## magnesium- and titanium-codoped wurtzite Al0.67Sc0.33N, with 8.33% and 8.33% of cation sites occupied, respectively, stress-free, one quasi-random Al24Sc16Ti4Mg4N48 cell, uniform polarization reversal through the layered hexagonal structure
HSE06 on r²SCAN+rVV10 geometries results
remark: not checked against measurements
switching barrier: 30.0 meV per formula unit

## HfO2 (Pca2₁) doped with Ce at 6.25% of the cation sublattice, (001) film at -1% biaxial strain, one quasi-random Hf30Ce2O64 cell, uniform polarization reversal through the tetragonal structure
DFT (LDA) results
remark: not checked against measurements
switching barrier: 63.6 meV per formula unit
energy of the reversed state relative to the start, with the dopants left in place: 3.1 meV per formula unit
spontaneous polarization (half the charge switched along c): 56.4 μC/cm²

## polar orthorhombic (Pca21) ZrO2 with Sn on 3.12% of the cation sites, stress-free, one quasi-random Zr31SnO64 cell, uniform polarization reversal through the tetragonal structure
r²SCAN+rVV10 results
remark: not checked against measurements
switching barrier: 40.9 meV per formula unit
energy of the reversed state relative to the start, with the dopants left in place: 0.0 meV per formula unit
spontaneous polarization (half the charge switched along c): 52.7 μC/cm²

## ZrO2 (Pca2₁) doped with Ti at 6.25% of the cation sublattice, (001) film at 0% biaxial strain, one quasi-random Zr30Ti2O64 cell, uniform polarization reversal through the tetragonal structure
DFT (r2SCAN) results
remark: not checked against measurements
switching barrier: 39.0 meV per formula unit
energy of the reversed state relative to the start, with the dopants left in place: 3.1 meV per formula unit
spontaneous polarization (half the charge switched along c): 49.0 μC/cm²

## Sc-doped polar orthorhombic ZrO2 (Pca2₁) with Sc on 6.25% of cation sites and charge-compensating vacancies on 1.56% of O sites, (111) film at +2% biaxial strain, one quasi-random Zr30Sc2O63 cell, uniform polarization reversal with oxygen crossing the cation planes, through Pbcm
DFT (LDA) results
remark: not checked against measurements
switching barrier: 149.5 meV per formula unit
energy of the reversed state relative to the start, with the dopants left in place: -3.4 meV per formula unit
spontaneous polarization (half the charge switched along c): 69.8 μC/cm²

## polar o-Hf0.5Zr0.5O2 co-doped on the cation sublattice with La (3.12%) and Ta (3.12%), stress-free, one quasi-random Hf15Zr15LaTaO64 cell, uniform polarization reversal through the tetragonal structure
DFT (PBEsol) results
remark: not checked against measurements
switching barrier: 53.6 meV per formula unit
energy of the reversed state relative to the start, with the dopants left in place: -2.8 meV per formula unit
spontaneous polarization (half the charge switched along c): 53.3 μC/cm²

## La-doped wurtzite GaN with La on 8.33% of cation sites, (0001) film at +1% biaxial strain, one quasi-random Ga44La4N48 cell, uniform polarization reversal through the layered hexagonal structure
DFT (LDA) results
remark: not checked against measurements
switching barrier: 467.6 meV per formula unit
energy of the reversed state relative to the start, with the dopants left in place: 1.3 meV per formula unit
spontaneous polarization (half the charge switched along c): 124.4 μC/cm²

## ZrO2 (Pca2₁) doped with Ti at 9.38% of the cation sublattice, stress-free, one quasi-random Zr29Ti3O64 cell, uniform polarization reversal with oxygen crossing the cation planes, through Pbcm
DFT (r2SCAN) results
remark: not checked against measurements
switching barrier: 130.8 meV per formula unit
energy of the reversed state relative to the start, with the dopants left in place: 0.3 meV per formula unit
spontaneous polarization (half the charge switched along c): 75.6 μC/cm²

## polar orthorhombic (Pca21) HfO2 with La on 12.5% of the cation sites, Ti on 6.25% of the cation sites and compensating vacancies on 3.12% of the O sites, stress-free, one quasi-random Hf26La4Ti2O62 cell, uniform polarization reversal with oxygen crossing the cation planes, through Pbcm
r²SCAN+rVV10 results
remark: not checked against measurements; the polar phase is strongly distorted; includes an atom's hop to another site
switching barrier: 222.7 meV per formula unit
energy of the reversed state relative to the start, with the dopants left in place: 93.9 meV per formula unit
spontaneous polarization (half the charge switched along c): 80.6 μC/cm²

## Al-doped polar orthorhombic ZrO2 (Pca2₁) with Al on 6.25% of cation sites and charge-compensating vacancies on 1.56% of O sites, (001) film at -1% biaxial strain, one quasi-random Zr30Al2O63 cell, uniform polarization reversal with oxygen crossing the cation planes, through Pbcm
DFT (r2SCAN) results
remark: not checked against measurements
switching barrier: 133.5 meV per formula unit
energy of the reversed state relative to the start, with the dopants left in place: 16.4 meV per formula unit
spontaneous polarization (half the charge switched along c): 73.7 μC/cm²

## polar o-HfO2 co-doped on the cation sublattice with Y (3.12%) and Ta (3.12%), stress-free, one quasi-random Hf30YTaO64 cell, uniform polarization reversal through the tetragonal structure
DFT (LDA) results
remark: not checked against measurements
switching barrier: 71.9 meV per formula unit
energy of the reversed state relative to the start, with the dopants left in place: -1.5 meV per formula unit
spontaneous polarization (half the charge switched along c): 56.6 μC/cm²

## La-doped wurtzite AlN with La on 8.33% of cation sites, (0001) film at +3% biaxial strain, one quasi-random Al44La4N48 cell, lowest unconstrained path found for polarization reversal in 48 formula units
HSE06 on r²SCAN+rVV10 geometries results
remark: not checked against measurements
switching barrier: 51.8 meV per formula unit

## Cd-doped wurtzite ZnO with Cd on 4.17% of cation sites, stress-free, one quasi-random Zn46Cd2O48 cell, lowest unconstrained path found for polarization reversal in 48 formula units
DFT (LDA) results
remark: not checked against measurements
switching barrier: 64.3 meV per formula unit

## Lu-doped wurtzite AlN with Lu on 33.3% of cation sites, (0001) film at -2% biaxial strain, one quasi-random Al32Lu16N48 cell, lowest unconstrained path found for polarization reversal in 48 formula units
r²SCAN+rVV10 results
remark: not checked against measurements
switching barrier: 51.8 meV per formula unit

## Y-doped polar orthorhombic Hf0.5Zr0.5O2 (Pca2₁) with Y on 6.25% of cation sites and charge-compensating vacancies on 1.56% of O sites, (001) film at 0% biaxial strain, one quasi-random Hf15Zr15Y2O63 cell, lowest unconstrained path found for polarization reversal in 32 formula units
DFT (r2SCAN) results
remark: not checked against measurements; the path passes a structure below both polar states
switching barrier: 33.5 meV per formula unit

## polar o-HfO2 co-doped on the cation sublattice with Lu (6.25%) and Nb (6.25%), stress-free, one quasi-random Hf28Lu2Nb2O64 cell, uniform polarization reversal with the polar and spacer layers swapping roles
DFT (r2SCAN) results
remark: not checked against measurements; another path to the same state is lower
switching barrier: 56.6 meV per formula unit

## magnesium- and tantalum-codoped wurtzite AlN, with 25% and 12.5% of cation sites occupied, respectively, (0001) film at +2% biaxial strain, one quasi-random Al30Mg12Ta6N48 cell, uniform polarization reversal through the layered hexagonal structure
HSE06 on r²SCAN+rVV10 geometries results
remark: not checked against measurements
switching barrier: 107.4 meV per formula unit

## polar orthorhombic (Pca21) ZrO2 with Y on 6.25% of the cation sites and compensating vacancies on 1.56% of the O sites, (001) film at +2% biaxial strain, one quasi-random Zr30Y2O63 cell, uniform polarization reversal through the tetragonal structure
HSE06 on r²SCAN+rVV10 geometries results
remark: not checked against measurements; the tetragonal structure is no minimum here, so the path may pass by others
switching barrier: 34.0 meV per formula unit

## wurtzite GaN with Lu on 8.33% of the cation sites, (0001) film at 0% biaxial strain, one quasi-random Ga44Lu4N48 cell, lowest unconstrained path found for polarization reversal in 48 formula units
DFT (PBEsol) results
remark: not checked against measurements
switching barrier: 101.0 meV per formula unit

## La-doped wurtzite Al0.75Sc0.25N with La on 8.33% of cation sites, (0001) film at +3% biaxial strain, one quasi-random Al32Sc12La4N48 cell, uniform polarization reversal through the layered hexagonal structure
DFT (LDA) results
remark: not checked against measurements
switching barrier: 136.4 meV per formula unit
energy of the reversed state relative to the start, with the dopants left in place: 26.1 meV per formula unit
spontaneous polarization (half the charge switched along c): 89.3 μC/cm²

## ZrO2 (Pca2₁) doped with Ce at 6.25% of the cation sublattice, (111) film at +2% biaxial strain, one quasi-random Zr30Ce2O64 cell, uniform polarization reversal with the polar and spacer layers swapping roles
DFT (LDA) results
remark: not checked against measurements
switching barrier: 17.6 meV per formula unit
energy of the reversed state relative to the start, with the dopants left in place: 0.0 meV per formula unit
spontaneous polarization (half the charge switched along c): 48.3 μC/cm²

## wurtzite Al0.67Sc0.33N doped with O (12.5% of anion sites), charge-compensated by cation vacancies (4.17% of cation sites), stress-free, one quasi-random Al30Sc16N42O6 cell, lowest unconstrained path found for polarization reversal in 48 formula units
r²SCAN+rVV10 results
remark: not checked against measurements
switching barrier: 67.0 meV per formula unit

## calcium- and hafnium-codoped wurtzite GaN, with 12.5% and 12.5% of cation sites occupied, respectively, stress-free, one quasi-random Ga36Ca6Hf6N48 cell, uniform polarization reversal through the layered hexagonal structure
DFT (PBEsol) results
remark: not checked against measurements
switching barrier: 257.5 meV per formula unit
energy of the reversed state relative to the start, with the dopants left in place: -2.7 meV per formula unit
spontaneous polarization (half the charge switched along c): 118.6 μC/cm²

## w-GaN, (0001) film at +2% biaxial strain, uniform polarization reversal through the layered hexagonal structure
RPA@r²SCAN on r²SCAN+rVV10 geometries results
remark: not checked against measurements
switching barrier: 494.3 meV per formula unit